Computed values

When MgRhCuAu (F-43m) is calculated with r²SCAN, the number of 4d electrons per rhodium atom in filled states is 8.8, the occupied Rh 4d band centre relative to E_F is -1.80 eV, the number of 3d electrons per copper atom in filled states is 9.8, the occupied Cu 3d band centre relative to E_F is -2.32 eV, the number of 5d electrons per gold atom in filled states is 9.8 and the occupied Au 5d band centre relative to E_F is -5.10 eV. We ran r²SCAN on Na2CaPbF8 (#47) and found that its number of 6s electrons per lead atom in filled states is 0.8, its occupied Pb 6s band center relative to the valence band maximum is -7.45 eV, its number of 6p electrons per lead atom in filled states is 0.7, its occupied Pb 6p band center relative to the valence band maximum is -4.38 eV, its number of 2p electrons per fluorine atom in filled states is 5.7 and its occupied F 2p band center relative to the valence band maximum is -2.31 eV. We ran r²SCAN on Mg3Ta2Al18 (#227) and found that its number of 5d electrons per tantalum atom in filled states is 4.7, its occupied Ta 5d band centre relative to E_F is -2.74 eV, its number of 3p electrons per aluminum atom in filled states is 2.2 and its occupied Al 3p band centre relative to E_F is -4.01 eV. When MnAgAu4Al2 (#166) is calculated with r²SCAN, the number of 3p electrons per aluminum atom in filled states is 2.7 and the occupied Al 3p band centre relative to E_F is -4.17 eV.